Calculated properties

crystal	space group	theory	remark	ΔEf [eV/atom]	measured
In3Ga2As5	R3m	TPSS	doubtful: it includes the strain energy of another functional's geometry	-0.2	-
Mo3TiS8	P-6m2, hexagonal	PBE	doubtful: it includes the strain energy of another functional's geometry	-0.9	-
WSnS2Se2	Cm, monoclinic	MACE-MPA-0 (machine-learned potential)	doubtful: it includes the strain energy of another functional's geometry	-0.3	-
MgAg2SiS4	P1	MACE-MPA-0 (machine-learned potential)	-	-0.6	-
Fe5Na8O10	Cm, monoclinic	PBE+U	-	-1.6	-
Bi2PbTe4	I-4m2, tetragonal	PBE	-	-0.2	Bi2PbTe4 (R-3m): formation enthalpy -168.5 kJ/mol (298 K)
ordered W0.5Mo0.5S0.75Se1.25	P3m1, trigonal	PW91	doubtful: it includes the strain energy of another functional's geometry	-0.7	-
LiZn5O3F5	R3m	vdW-DF2	-	-2.4	-
HfCoSiGe	Pm	MACE-MPA-0 (machine-learned potential)	-	-0.4	-
Al2Cu	I4/mmm, tetragonal	PET-MAD-S 1.6 (machine-learned potential)	-	-0.1	Al2Cu (θ, I4/mcm): formation enthalpy -0.139 eV/atom
ordered Ga0.2Al0.8P0.8As0.2	R3m, rhombohedral	WC	-	-0.5	-
Re2MoO9	P4/mmm, tetragonal	SCAN	doubtful: it includes the strain energy of another functional's geometry	-1.8	-